Relaxed structures from a DFT study of Mg on Si's site at the Si core of the basal 30° Shockley partial in SiC (P63mc)

They can include metastable forms and reference structures, such as a clean host or a free molecule. Learned potentials proposed many of the starting structures, and made any amorphous part.

The defect in the perfect supercell (C448MgSi447, charge +2, net moment 2.2 μB), relaxed in r2SCAN:
896
Lattice="18.6574 -20.1532 -1.5388 18.6574 20.1532 1.5388 0 0 12.3107" pbc="T T T"
Si 17.754 -17.614 0.022
C 17.763 -15.716 0.009
Si 15.982 -15.106 0.003
Si 21.331 -15.107 0.005
C 15.99 -13.222 0.001
C 21.325 -13.222 0.001
Si 14.211 -12.592 0
Si 19.547 -12.592 0
Si 24.879 -12.594 0
C 14.215 -10.7 0
C 19.547 -10.699 0.001
C 24.877 -10.701 0
Si 10.662 -10.077 0.001
Si 15.992 -10.075 0.001
Si 21.324 -10.076 0.001
Si 26.655 -10.077 0.001
C 10.663 -8.189 0
C 15.993 -8.188 0
C 21.323 -8.188 0
C 26.653 -8.189 0
Si 7.111 -7.56 0
Si 12.44 -7.557 0.001
Si 17.77 -7.557 0.001
Si 23.1 -7.557 0.001
Si 28.43 -7.559 0.001
C 7.112 -5.665 0
C 12.44 -5.663 0
C 17.77 -5.663 0
C 23.099 -5.663 0
C 28.429 -5.664 0
Si 5.337 -5.044 -0.001
Si 10.664 -5.04 -0.001
Si 15.993 -5.039 0
Si 21.322 -5.039 0
Si 26.651 -5.04 0
Si 31.981 -5.043 0
C 5.338 -3.153 0
C 10.665 -3.151 0
C 15.994 -3.151 0
C 21.323 -3.151 0
C 26.651 -3.151 0.001
C 31.981 -3.152 0
Si 3.563 -2.528 0
Si 8.89 -2.52 -0.001
Si 14.217 -2.519 -0.001
Si 19.546 -2.519 0
Si 24.874 -2.52 0
Si 30.201 -2.521 0
C 35.307 -0.696 0.001
C 3.565 -0.629 0
C 8.891 -0.626 0
C 14.218 -0.625 0
C 19.546 -0.625 0
C 24.874 -0.626 0.001
C 30.199 -0.626 0.001
Si 5.347 0 0
Si 10.668 -0.001 0
Si 15.995 -0.001 0
Si 21.322 -0.001 0.001
Si 26.649 -0.001 0.001
Si 31.972 0 0.001
C 18.656 -18.26 1.544
Si 20.438 -17.63 1.541
C 15.099 -15.736 1.541
C 20.435 -15.737 1.539
Si 18.659 -15.106 1.546
C 13.325 -13.226 1.54
C 18.658 -13.221 1.54
C 23.99 -13.226 1.539
Si 16.879 -12.592 1.54
Si 22.215 -12.593 1.541
C 11.55 -10.701 1.539
C 16.881 -10.699 1.539
C 22.212 -10.7 1.54
Si 13.326 -10.076 1.54
Si 18.658 -10.075 1.54
Si 23.99 -10.076 1.54
C 7.998 -8.19 1.539
C 13.328 -8.189 1.539
C 18.658 -8.188 1.539
C 23.988 -8.189 1.539
C 29.318 -8.19 1.539
Si 9.775 -7.558 1.539
Si 15.105 -7.557 1.539
Si 20.435 -7.557 1.539
Si 25.765 -7.558 1.539
C 9.776 -5.664 1.539
C 15.105 -5.663 1.539
C 20.435 -5.663 1.539
C 25.764 -5.664 1.539
C 31.094 -5.665 1.539
Si 8 -5.041 1.538
Si 13.329 -5.039 1.538
Si 18.658 -5.039 1.538
Si 23.987 -5.039 1.539
Si 29.316 -5.041 1.539
C 8.001 -3.152 1.539
C 13.329 -3.151 1.539
C 18.658 -3.151 1.539
C 23.987 -3.151 1.539
C 29.316 -3.152 1.54
Si 6.227 -2.522 1.539
Si 11.554 -2.52 1.538
Si 16.881 -2.519 1.538
Si 22.21 -2.519 1.539
Si 27.538 -2.52 1.539
Si 32.862 -2.525 1.542
C 6.229 -0.626 1.539
C 11.554 -0.625 1.539
C 16.882 -0.625 1.539
C 22.21 -0.625 1.539
C 27.537 -0.626 1.54
Si 2.706 0.008 1.549
Si 8.007 0 1.538
Si 13.331 -0.001 1.539
Si 18.659 -0.001 1.539
Si 23.986 -0.001 1.54
Si 29.311 -0.001 1.541
C 2.675 1.892 1.541
C 8.002 1.888 1.539
C 13.33 1.887 1.538
C 18.658 1.887 1.539
C 23.987 1.887 1.539
C 29.315 1.887 1.54
C 34.642 1.893 1.544
Si 4.456 2.525 1.541
Si 9.779 2.52 1.539
Si 15.106 2.519 1.539
Si 20.435 2.519 1.539
Si 25.763 2.519 1.54
Si 31.09 2.52 1.541
C 4.447 4.416 1.54
C 9.776 4.413 1.538
C 15.105 4.413 1.539
C 20.435 4.413 1.539
C 25.764 4.413 1.539
C 31.093 4.414 1.54
Si 8 5.039 1.538
Si 13.329 5.037 1.538
Si 18.658 5.037 1.538
Si 23.987 5.037 1.538
Si 29.315 5.038 1.539
C 7.998 6.926 1.539
C 13.328 6.925 1.539
C 18.658 6.925 1.539
C 23.988 6.925 1.539
C 29.318 6.926 1.54
Si 11.551 7.557 1.538
Si 16.881 7.556 1.538
Si 22.211 7.556 1.538
Si 27.54 7.557 1.539
C 11.55 9.451 1.539
C 16.881 9.45 1.539
C 22.212 9.45 1.539
C 27.542 9.451 1.539
Si 13.327 10.073 1.54
Si 18.658 10.072 1.539
Si 23.99 10.073 1.539
C 13.326 11.962 1.539
C 18.658 11.962 1.539
C 23.99 11.961 1.539
Si 15.102 12.59 1.539
Si 20.434 12.591 1.539
C 15.102 14.486 1.539
C 20.434 14.489 1.538
Si 18.657 15.111 1.538
C 18.657 17.03 1.539
Si 16.845 17.609 1.539
Mg 18.656 20.106 1.539
Si 18.647 -20.144 1.57
C 32.842 -0.628 1.552
Si 34.618 0.008 1.565
C 1.006 -0.696 1.735
Si 17.763 -17.626 3.083
C 17.767 -15.736 3.08
Si 15.989 -15.11 3.079
Si 21.326 -15.113 3.079
C 15.991 -13.225 3.078
C 21.324 -13.226 3.078
Si 14.213 -12.593 3.078
Si 19.548 -12.592 3.079
Si 24.879 -12.595 3.078
C 14.215 -10.7 3.078
C 19.547 -10.699 3.078
C 24.878 -10.701 3.078
Si 10.662 -10.077 3.079
Si 15.992 -10.075 3.079
Si 21.324 -10.075 3.079
Si 26.655 -10.077 3.078
C 10.662 -8.189 3.078
C 15.993 -8.188 3.078
C 21.323 -8.188 3.078
C 26.653 -8.189 3.078
Si 7.11 -7.56 3.078
Si 12.44 -7.557 3.078
Si 17.77 -7.557 3.078
Si 23.1 -7.557 3.078
Si 28.43 -7.559 3.078
C 7.111 -5.665 3.078
C 12.44 -5.663 3.078
C 17.77 -5.663 3.078
C 23.099 -5.663 3.078
C 28.429 -5.664 3.078
Si 5.336 -5.044 3.078
Si 10.664 -5.04 3.077
Si 15.993 -5.039 3.077
Si 21.322 -5.039 3.077
Si 26.651 -5.04 3.078
Si 31.98 -5.044 3.079
C 5.338 -3.154 3.078
C 10.665 -3.151 3.077
C 15.994 -3.151 3.078
C 21.323 -3.151 3.078
C 26.651 -3.151 3.078
C 31.978 -3.154 3.081
Si 3.564 -2.525 3.081
Si 8.89 -2.52 3.077
Si 14.217 -2.519 3.077
Si 19.546 -2.519 3.077
Si 24.874 -2.52 3.078
Si 30.2 -2.522 3.079
C 3.583 -0.628 3.093
C 8.891 -0.626 3.078
C 14.218 -0.625 3.078
C 19.546 -0.625 3.078
C 24.874 -0.626 3.078
C 30.196 -0.627 3.081
C 35.533 -0.629 3.082
Si 5.355 0.003 3.081
Si 10.668 -0.001 3.078
Si 15.995 -0.001 3.078
Si 21.322 -0.001 3.078
Si 26.649 -0.001 3.079
Si 31.966 0.003 3.092
C 5.339 1.889 3.079
C 10.665 1.887 3.077
C 15.994 1.887 3.077
C 21.322 1.887 3.078
C 26.651 1.887 3.078
C 31.978 1.889 3.081
Si 7.117 2.522 3.078
Si 12.443 2.519 3.078
Si 17.771 2.519 3.078
Si 23.099 2.519 3.078
Si 28.426 2.52 3.079
Si 33.751 2.525 3.084
C 7.112 4.414 3.078
C 12.441 4.413 3.077
C 17.77 4.413 3.078
C 23.099 4.413 3.078
C 28.428 4.413 3.078
Si 5.337 5.04 3.079
Si 10.665 5.038 3.077
Si 15.993 5.037 3.077
Si 21.322 5.037 3.077
Si 26.651 5.038 3.078
Si 31.978 5.041 3.079
C 10.663 6.926 3.078
C 15.993 6.925 3.078
C 21.323 6.925 3.078
C 26.653 6.926 3.078
Si 8.886 7.558 3.077
Si 14.216 7.556 3.077
Si 19.546 7.555 3.077
Si 24.876 7.556 3.078
Si 30.205 7.559 3.078
C 8.885 9.451 3.078
C 14.216 9.45 3.078
C 19.547 9.45 3.078
C 24.877 9.451 3.078
Si 10.662 10.075 3.078
Si 15.993 10.073 3.078
Si 21.324 10.073 3.078
Si 26.654 10.075 3.078
C 15.992 11.963 3.078
C 21.324 11.963 3.077
Si 12.437 12.593 3.078
Si 17.769 12.59 3.077
Si 23.103 12.59 3.078
C 17.769 14.489 3.077
C 23.105 14.485 3.077
Si 15.987 15.1 3.081
Si 21.33 15.1 3.078
C 15.983 16.987 3.089
C 21.338 16.987 3.078
Si 19.564 17.608 3.106
C 18.655 -18.263 4.617
Si 20.436 -17.632 4.617
C 15.101 -15.738 4.617
C 20.435 -15.739 4.616
Si 18.658 -15.111 4.616
C 13.326 -13.226 4.617
C 18.658 -13.225 4.617
C 23.99 -13.227 4.616
Si 16.88 -12.593 4.617
Si 22.214 -12.594 4.616
C 11.55 -10.701 4.617
C 16.881 -10.7 4.617
C 22.212 -10.701 4.617
Si 13.327 -10.076 4.617
Si 18.658 -10.075 4.617
Si 23.99 -10.077 4.617
C 7.997 -8.19 4.617
C 13.328 -8.189 4.617
C 18.658 -8.188 4.617
C 23.988 -8.189 4.617
C 29.318 -8.19 4.617
Si 9.775 -7.558 4.617
Si 15.105 -7.557 4.617
Si 20.435 -7.557 4.617
Si 25.765 -7.558 4.617
C 9.776 -5.664 4.616
C 15.105 -5.663 4.616
C 20.435 -5.663 4.617
C 25.764 -5.664 4.617
C 31.093 -5.666 4.617
Si 8 -5.041 4.616
Si 13.329 -5.039 4.616
Si 18.658 -5.039 4.616
Si 23.987 -5.039 4.616
Si 29.315 -5.041 4.617
C 8.001 -3.152 4.617
C 13.33 -3.151 4.616
C 18.658 -3.151 4.617
C 23.987 -3.151 4.617
C 29.315 -3.152 4.618
Si 6.227 -2.522 4.617
Si 11.554 -2.52 4.616
Si 16.881 -2.519 4.616
Si 22.21 -2.519 4.616
Si 27.537 -2.52 4.617
Si 32.867 -2.522 4.618
C 0.893 -0.629 4.638
C 6.231 -0.627 4.62
C 11.554 -0.625 4.616
C 16.882 -0.625 4.617
C 22.21 -0.625 4.617
C 27.536 -0.626 4.618
C 32.866 -0.626 4.619
Si 2.673 0 4.62
Si 8.008 0 4.617
Si 13.331 -0.001 4.617
Si 18.659 -0.001 4.617
Si 23.986 -0.001 4.617
Si 29.31 0 4.621
Si 34.639 0.001 4.622
C 2.668 1.887 4.616
C 8.002 1.888 4.617
C 13.33 1.887 4.616
C 18.658 1.887 4.617
C 23.986 1.887 4.617
C 29.314 1.888 4.618
C 34.646 1.889 4.618
Si 4.448 2.52 4.617
Si 9.779 2.52 4.617
Si 15.107 2.519 4.617
Si 20.435 2.519 4.617
Si 25.762 2.519 4.617
Si 31.088 2.522 4.62
C 4.444 4.413 4.616
C 9.776 4.413 4.616
C 15.105 4.413 4.616
C 20.435 4.413 4.617
C 25.764 4.413 4.617
C 31.092 4.415 4.618
Si 8.001 5.039 4.616
Si 13.329 5.037 4.616
Si 18.658 5.037 4.616
Si 23.986 5.037 4.616
Si 29.314 5.039 4.617
C 7.998 6.926 4.617
C 13.328 6.925 4.616
C 18.658 6.925 4.617
C 23.988 6.925 4.617
C 29.317 6.926 4.617
Si 11.551 7.557 4.616
Si 16.881 7.555 4.616
Si 22.211 7.556 4.616
Si 27.54 7.557 4.617
C 11.55 9.451 4.617
C 16.881 9.45 4.617
C 22.212 9.451 4.617
C 27.542 9.451 4.617
Si 13.327 10.073 4.617
Si 18.658 10.072 4.617
Si 23.989 10.074 4.617
C 13.325 11.962 4.617
C 18.658 11.963 4.616
C 23.99 11.962 4.617
Si 15.102 12.589 4.618
Si 20.436 12.59 4.618
C 15.1 14.484 4.62
C 20.435 14.486 4.617
Si 18.655 15.1 4.62
C 18.651 16.987 4.627
Si 16.876 17.625 4.621
Si 17.764 -17.626 6.15
C 17.767 -15.736 6.153
Si 15.989 -15.11 6.154
Si 21.326 -15.113 6.153
C 15.991 -13.225 6.156
C 21.324 -13.226 6.155
Si 14.213 -12.593 6.155
Si 19.548 -12.592 6.154
Si 24.879 -12.595 6.154
C 14.215 -10.7 6.156
C 19.547 -10.699 6.155
C 24.878 -10.701 6.155
Si 10.662 -10.077 6.156
Si 15.992 -10.075 6.156
Si 21.324 -10.075 6.156
Si 26.655 -10.078 6.156
C 10.662 -8.189 6.155
C 15.993 -8.188 6.155
C 21.323 -8.188 6.155
C 26.653 -8.19 6.155
Si 7.11 -7.559 6.156
Si 12.44 -7.557 6.156
Si 17.77 -7.557 6.156
Si 23.1 -7.557 6.156
Si 28.429 -7.559 6.156
C 7.11 -5.664 6.155
C 12.44 -5.664 6.155
C 17.77 -5.663 6.155
C 23.099 -5.663 6.155
C 28.428 -5.665 6.156
Si 5.334 -5.042 6.155
Si 10.664 -5.04 6.155
Si 15.993 -5.039 6.155
Si 21.322 -5.039 6.155
Si 26.651 -5.04 6.155
Si 31.98 -5.043 6.155
C 5.335 -3.152 6.155
C 10.666 -3.151 6.155
C 15.994 -3.151 6.155
C 21.323 -3.151 6.156
C 26.651 -3.152 6.156
C 31.98 -3.153 6.156
Si 3.559 -2.523 6.155
Si 8.89 -2.521 6.155
Si 14.217 -2.519 6.155
Si 19.546 -2.519 6.155
Si 24.873 -2.52 6.155
Si 30.202 -2.521 6.156
C 3.562 -0.626 6.155
C 8.892 -0.626 6.155
C 14.218 -0.625 6.155
C 19.546 -0.625 6.156
C 24.873 -0.626 6.156
C 30.202 -0.626 6.156
C 35.533 -0.626 6.156
Si 5.341 0 6.155
Si 10.669 0 6.155
Si 15.995 -0.001 6.156
Si 21.322 -0.001 6.156
Si 26.648 -0.001 6.157
Si 31.976 0 6.156
Si 37.303 0.006 6.156
C 5.335 1.887 6.155
C 10.666 1.887 6.155
C 15.994 1.887 6.155
C 21.322 1.887 6.155
C 26.65 1.887 6.156
C 31.979 1.888 6.156
Si 7.114 2.52 6.155
Si 12.443 2.519 6.155
Si 17.771 2.519 6.156
Si 23.099 2.519 6.156
Si 28.425 2.52 6.156
Si 33.754 2.523 6.156
C 7.111 4.413 6.155
C 12.441 4.413 6.155
C 17.77 4.413 6.155
C 23.099 4.413 6.155
C 28.427 4.414 6.156
Si 5.335 5.039 6.155
Si 10.665 5.038 6.154
Si 15.993 5.036 6.155
Si 21.322 5.037 6.155
Si 26.65 5.038 6.155
Si 31.98 5.041 6.155
C 10.663 6.926 6.155
C 15.993 6.925 6.155
C 21.323 6.925 6.155
C 26.652 6.926 6.156
Si 8.887 7.558 6.155
Si 14.216 7.556 6.155
Si 19.546 7.555 6.155
Si 24.876 7.557 6.155
Si 30.205 7.559 6.155
C 14.215 9.45 6.155
C 8.885 9.451 6.155
C 19.547 9.45 6.155
C 24.877 9.451 6.156
Si 10.662 10.075 6.156
Si 15.992 10.072 6.156
Si 21.324 10.073 6.156
Si 26.654 10.075 6.156
C 15.991 11.96 6.156
C 21.324 11.962 6.155
Si 12.437 12.593 6.156
Si 17.768 12.588 6.157
Si 23.102 12.593 6.156
C 17.766 14.483 6.157
C 23.101 14.489 6.155
Si 15.989 15.108 6.157
Si 21.325 15.109 6.155
C 15.988 16.999 6.158
C 21.325 17.001 6.155
Si 19.548 17.627 6.16
Si 18.648 -20.144 7.664
C 18.656 -18.26 7.689
Si 20.438 -17.63 7.692
C 15.099 -15.737 7.692
C 20.435 -15.737 7.694
Si 18.659 -15.106 7.686
C 13.325 -13.226 7.694
C 18.658 -13.221 7.693
C 23.99 -13.226 7.693
Si 16.88 -12.592 7.693
Si 22.215 -12.593 7.692
C 11.55 -10.701 7.694
C 16.881 -10.7 7.694
C 22.212 -10.7 7.694
Si 13.326 -10.076 7.695
Si 18.658 -10.075 7.695
Si 23.99 -10.076 7.695
C 7.997 -8.19 7.694
C 13.328 -8.189 7.694
C 18.658 -8.188 7.694
C 23.988 -8.189 7.694
C 29.318 -8.19 7.694
Si 9.775 -7.558 7.694
Si 15.105 -7.557 7.695
Si 20.435 -7.557 7.695
Si 25.765 -7.558 7.695
C 9.776 -5.664 7.694
C 15.105 -5.663 7.694
C 20.435 -5.663 7.694
C 25.764 -5.664 7.695
C 31.093 -5.666 7.694
Si 8 -5.041 7.693
Si 13.329 -5.039 7.693
Si 18.658 -5.039 7.694
Si 23.987 -5.039 7.694
Si 29.315 -5.041 7.694
C 8.001 -3.152 7.693
C 13.33 -3.151 7.694
C 18.658 -3.151 7.694
C 23.987 -3.151 7.695
C 29.315 -3.152 7.694
Si 6.227 -2.522 7.692
Si 11.554 -2.52 7.694
Si 16.881 -2.519 7.694
Si 22.21 -2.519 7.694
Si 27.537 -2.52 7.694
Si 32.867 -2.522 7.693
C 0.893 -0.629 7.673
C 6.231 -0.627 7.69
C 11.554 -0.625 7.694
C 16.882 -0.625 7.694
C 22.21 -0.625 7.695
C 27.536 -0.626 7.694
C 32.866 -0.626 7.692
Si 2.673 0 7.691
Si 8.008 0 7.693
Si 13.331 -0.001 7.694
Si 18.659 -0.001 7.695
Si 23.986 -0.001 7.695
Si 29.31 0 7.692
Si 34.639 0 7.69
C 2.668 1.887 7.694
C 8.002 1.888 7.693
C 13.33 1.887 7.694
C 18.658 1.887 7.694
C 23.986 1.887 7.695
C 29.314 1.888 7.694
C 34.646 1.889 7.694
Si 4.448 2.52 7.694
Si 9.779 2.52 7.694
Si 15.107 2.519 7.694
Si 20.435 2.519 7.695
Si 25.762 2.519 7.695
Si 31.088 2.522 7.693
C 4.444 4.413 7.694
C 9.776 4.413 7.694
C 15.106 4.413 7.694
C 20.435 4.413 7.694
C 25.764 4.413 7.695
C 31.092 4.415 7.694
Si 8.001 5.039 7.693
Si 13.329 5.037 7.694
Si 18.658 5.037 7.694
Si 23.986 5.037 7.694
Si 29.314 5.039 7.694
C 7.998 6.926 7.694
C 13.328 6.925 7.694
C 18.658 6.925 7.694
C 23.988 6.925 7.694
C 29.317 6.926 7.695
Si 11.551 7.557 7.694
Si 16.881 7.555 7.694
Si 22.211 7.556 7.694
Si 27.54 7.557 7.694
C 16.881 9.45 7.694
C 11.55 9.451 7.694
C 22.212 9.45 7.694
C 27.542 9.451 7.694
Si 13.327 10.073 7.695
Si 18.658 10.072 7.695
Si 23.989 10.074 7.695
C 13.326 11.962 7.694
C 18.658 11.961 7.694
C 23.989 11.963 7.694
Si 15.102 12.591 7.695
Si 20.435 12.591 7.694
C 15.101 14.487 7.694
C 20.434 14.488 7.694
Si 18.656 15.107 7.694
C 18.655 16.997 7.694
Si 16.878 17.63 7.694
Si 17.754 -17.614 9.211
C 17.763 -15.716 9.224
Si 15.982 -15.106 9.23
Si 21.331 -15.107 9.227
C 15.99 -13.222 9.233
C 21.325 -13.222 9.232
Si 14.211 -12.592 9.233
Si 19.547 -12.592 9.233
Si 24.879 -12.594 9.232
C 14.215 -10.7 9.233
C 19.547 -10.699 9.233
C 24.877 -10.701 9.233
Si 10.662 -10.077 9.234
Si 15.992 -10.075 9.234
Si 21.324 -10.076 9.233
Si 26.655 -10.077 9.234
C 10.663 -8.189 9.233
C 15.993 -8.188 9.233
C 21.323 -8.188 9.233
C 26.653 -8.189 9.233
Si 7.11 -7.56 9.233
Si 12.44 -7.557 9.233
Si 17.77 -7.557 9.233
Si 23.1 -7.557 9.234
Si 28.43 -7.559 9.234
C 7.111 -5.665 9.232
C 12.44 -5.663 9.233
C 17.77 -5.663 9.233
C 23.099 -5.663 9.233
C 28.429 -5.664 9.233
Si 5.336 -5.044 9.232
Si 10.664 -5.04 9.232
Si 15.993 -5.039 9.232
Si 21.322 -5.039 9.233
Si 26.651 -5.04 9.233
Si 31.98 -5.044 9.232
C 5.338 -3.154 9.232
C 10.665 -3.151 9.233
C 15.994 -3.151 9.233
C 21.323 -3.151 9.233
C 26.651 -3.151 9.234
C 31.978 -3.154 9.231
Si 3.564 -2.525 9.229
Si 8.89 -2.52 9.232
Si 14.217 -2.519 9.232
Si 19.546 -2.519 9.233
Si 24.874 -2.52 9.233
Si 30.2 -2.522 9.232
C 3.583 -0.628 9.217
C 8.891 -0.626 9.233
C 14.218 -0.625 9.233
C 19.546 -0.625 9.233
C 24.874 -0.626 9.234
C 30.196 -0.627 9.231
C 35.533 -0.629 9.229
Si 5.356 0.003 9.23
Si 10.668 -0.001 9.233
Si 15.995 -0.001 9.233
Si 21.322 -0.001 9.234
Si 26.649 -0.001 9.234
Si 31.966 0.003 9.22
C 5.339 1.889 9.231
C 10.665 1.887 9.232
C 15.994 1.887 9.233
C 21.322 1.887 9.233
C 26.651 1.887 9.233
C 31.978 1.889 9.231
Si 7.117 2.522 9.232
Si 12.443 2.519 9.233
Si 17.771 2.519 9.233
Si 23.099 2.519 9.234
Si 28.426 2.52 9.234
Si 33.751 2.525 9.227
C 7.112 4.414 9.232
C 12.441 4.413 9.233
C 17.77 4.413 9.233
C 23.099 4.413 9.233
C 28.428 4.413 9.233
Si 5.337 5.04 9.231
Si 10.665 5.038 9.232
Si 15.993 5.037 9.232
Si 21.322 5.037 9.233
Si 26.651 5.038 9.233
Si 31.978 5.041 9.232
C 10.663 6.925 9.233
C 15.993 6.925 9.233
C 21.323 6.925 9.233
C 26.653 6.926 9.233
Si 8.886 7.557 9.232
Si 14.216 7.556 9.233
Si 19.546 7.555 9.233
Si 24.876 7.556 9.233
Si 30.205 7.559 9.233
C 14.215 9.45 9.233
C 8.885 9.451 9.233
C 19.547 9.45 9.233
C 24.877 9.451 9.233
Si 10.662 10.075 9.234
Si 15.992 10.072 9.233
Si 21.324 10.073 9.233
Si 26.654 10.075 9.234
C 15.991 11.96 9.232
C 21.324 11.962 9.232
Si 12.437 12.593 9.233
Si 17.768 12.588 9.232
Si 23.102 12.593 9.233
C 17.766 14.483 9.231
C 23.101 14.489 9.233
Si 15.989 15.108 9.231
Si 21.325 15.109 9.232
C 15.988 16.999 9.231
C 21.325 17.001 9.233
Si 19.548 17.627 9.228
C 1.006 -0.696 10.576
Si 34.618 0.008 10.748
C 18.658 -18.056 10.772
Si 20.462 -17.616 10.772
C 15.101 -15.737 10.772
C 20.445 -15.716 10.772
Si 18.657 -15.111 10.772
C 13.325 -13.226 10.772
C 18.658 -13.223 10.772
C 23.99 -13.226 10.772
Si 16.88 -12.592 10.772
Si 22.214 -12.592 10.772
C 11.55 -10.701 10.772
C 16.881 -10.699 10.772
C 22.212 -10.7 10.772
Si 13.326 -10.076 10.773
Si 18.658 -10.075 10.773
Si 23.99 -10.076 10.773
C 7.998 -8.19 10.772
C 13.328 -8.188 10.772
C 18.658 -8.188 10.772
C 23.988 -8.189 10.772
C 29.318 -8.19 10.772
Si 9.775 -7.558 10.772
Si 15.105 -7.557 10.772
Si 20.435 -7.557 10.773
Si 25.765 -7.558 10.773
C 9.776 -5.664 10.771
C 15.105 -5.663 10.772
C 20.435 -5.663 10.772
C 25.764 -5.664 10.772
C 31.094 -5.665 10.772
Si 8 -5.041 10.771
Si 13.329 -5.039 10.771
Si 18.658 -5.039 10.771
Si 23.987 -5.039 10.772
Si 29.316 -5.041 10.772
C 8.001 -3.152 10.771
C 13.329 -3.151 10.772
C 18.658 -3.151 10.772
C 23.987 -3.151 10.772
C 29.316 -3.152 10.772
Si 6.227 -2.522 10.77
Si 11.554 -2.52 10.771
Si 16.881 -2.519 10.771
Si 22.21 -2.519 10.772
Si 27.538 -2.52 10.772
Si 32.862 -2.525 10.769
C 6.229 -0.626 10.771
C 11.554 -0.625 10.772
C 16.882 -0.625 10.772
C 22.21 -0.625 10.772
C 27.537 -0.626 10.772
C 32.842 -0.628 10.76
Si 2.706 0.008 10.762
Si 8.007 0 10.772
Si 13.331 -0.001 10.772
Si 18.659 -0.001 10.773
Si 23.986 -0.001 10.773
Si 29.311 -0.001 10.772
C 2.675 1.892 10.769
C 8.002 1.888 10.771
C 13.33 1.887 10.771
C 18.658 1.887 10.772
C 23.987 1.887 10.772
C 29.315 1.887 10.772
C 34.642 1.893 10.768
Si 4.456 2.525 10.77
Si 9.779 2.52 10.772
Si 15.106 2.519 10.772
Si 20.435 2.519 10.773
Si 25.763 2.519 10.773
Si 31.09 2.52 10.772
C 4.448 4.416 10.77
C 9.776 4.413 10.771
C 15.105 4.413 10.772
C 20.435 4.413 10.772
C 25.764 4.413 10.772
C 31.093 4.414 10.772
Si 8.001 5.039 10.771
Si 13.329 5.037 10.771
Si 18.658 5.037 10.771
Si 23.987 5.037 10.771
Si 29.315 5.038 10.772
C 7.998 6.926 10.772
C 13.328 6.925 10.772
C 18.658 6.925 10.772
C 23.988 6.925 10.772
C 29.318 6.926 10.772
Si 11.551 7.556 10.771
Si 16.881 7.555 10.771
Si 22.211 7.556 10.771
Si 27.54 7.557 10.772
C 11.55 9.451 10.772
C 16.881 9.45 10.772
C 22.212 9.451 10.772
C 27.542 9.451 10.772
Si 13.327 10.073 10.772
Si 18.658 10.072 10.773
Si 23.989 10.073 10.772
C 13.326 11.962 10.772
C 18.658 11.963 10.772
C 23.99 11.962 10.771
Si 15.102 12.589 10.771
Si 20.436 12.59 10.771
C 15.1 14.484 10.769
C 20.435 14.486 10.771
Si 18.655 15.1 10.767
C 18.651 16.987 10.762
Si 16.876 17.624 10.768
C 5.337 1.889 12.31
C 10.666 1.887 12.31
C 15.994 1.887 12.31
C 21.322 1.887 12.311
C 26.651 1.887 12.311
C 31.981 1.887 12.311
Si 7.116 2.521 12.311
Si 12.443 2.519 12.311
Si 17.77 2.519 12.311
Si 23.099 2.519 12.311
Si 28.426 2.519 12.312
Si 33.754 2.523 12.311
C 7.111 4.414 12.31
C 12.441 4.413 12.31
C 17.77 4.413 12.311
C 23.099 4.413 12.311
C 28.429 4.413 12.311
Si 5.336 5.041 12.31
Si 10.665 5.038 12.31
Si 15.993 5.037 12.31
Si 21.322 5.037 12.31
Si 26.651 5.037 12.311
Si 31.979 5.04 12.311
C 10.663 6.926 12.311
C 15.993 6.925 12.311
C 21.323 6.925 12.311
C 26.653 6.925 12.311
Si 8.886 7.558 12.31
Si 14.216 7.556 12.31
Si 19.546 7.555 12.31
Si 24.876 7.556 12.31
Si 30.205 7.558 12.311
C 8.885 9.451 12.311
C 14.216 9.45 12.311
C 19.547 9.45 12.311
C 24.877 9.45 12.311
Si 10.662 10.075 12.311
Si 15.993 10.073 12.311
Si 21.324 10.073 12.311
Si 26.654 10.075 12.311
C 15.992 11.963 12.31
C 21.324 11.963 12.311
Si 12.437 12.593 12.311
Si 17.769 12.59 12.312
Si 23.103 12.59 12.311
C 17.769 14.489 12.311
C 23.105 14.485 12.31
Si 15.987 15.1 12.307
Si 21.33 15.1 12.309
C 15.983 16.987 12.3
C 21.338 16.987 12.31
Si 19.564 17.608 12.282
